Compound & Space group & System & Functional & Remark & Result \\
\hline
NaLiV2Se3S & C2/m & - & hybrid DFT (HSE06) & - & calculated band gap 0.7 eV \\
PtPdAl & Pnma & neutral aluminum-site vacancy (V_Al), 24-atom cell, μ_i = μ_i(pure element) & PET-MAD-S 1.6 (machine-learned potential) & - & defect formation energy 3.1 eV \\
Pd5Ag7(100) surface & C2/m & 19.3 Å thin film & WC & doubtful: it includes the strain energy of another functional's geometry & surface energy 1.5 J/m2 \\
Y3CuGa2Al3 & P-62m & - & r²SCAN+rVV10 & - & density of states within about 0.2 eV of the Fermi level 0.415 states/eV per atom \\
Ir4CuGa3 & I4/mmm & (100) surface, 8.5 Å film & DFT (r2SCAN) & - & work function 5.1 eV \\
CoCu6(0001) surface & R-3m & 14.4 Å thin film & MEAM (force field) & - & surface energy 1.2 J/m2 \\
CrMnSb2O8 & Cmmm & - & PET-OMat-S (machine-learned potential) & not the ground state & lowest optical phonon at the zone centre (negative if imaginary) 109.0 cm⁻¹ \\
Pt4LiCu11 & Pmmm & middle dopant pair & DFT-PBEsol & - & density of states within about 0.4 eV of the Fermi level 0.455 states/eV per atom; interaction energy of the pair (negative for attraction) 0.085 eV \\
M-yttrium orthoniobate & - & arsenic replacing niobium (As_Nb), substituted fraction x = 1/4 & DFT (r2SCAN) & - & substitution energy 5.2 eV \\
Ir5CuAl4(110) surface & P4/mmm & 8.4 Å thin film & HISS & - & work function 5.1 eV \\
WRu3 & I4/mmm & (100) surface, 9.5 Å film & HSE12 & - & density of states within about 0.2 eV of the Fermi level 0.589 states/eV per atom \\
MgZn2O3(11-20) surface & P-3m1 & 9.0 Å thin film & DFT-PBEsol & - & electron affinity 4.2 eV \\
ScIrCoIn(110) surface & F-43m & 4.4 Å thin film & DFT (r2SCAN) & - & net moment 0.4 μB/atom \\
Ag2PO4 & Fddd & arsenic replacing phosphorus (As_P), substituted fraction x = 1/6 & BEEF-vdW & doubtful: it includes the strain energy of another functional's geometry & substitution energy 3.8 eV \\
Y2Co2Ga & P4/mbm & neutral yttrium-site vacancy (V_Y), 30-atom cell, μ_i = μ_i(pure element) & DFT-PBEsol & doubtful: it relaxed to a cell whose proportions differ from the given one's by over 8% & defect formation energy 3.4 eV \\
AgIn2 & Fm-3m & neutral silver-site vacancy (V_Ag), 24-atom simulation cell & DFT (r2SCAN) & - & mean outward shift of the defect site's first shell of neighbours -0.129 Å; largest shift of a host atom 0.129 Å \\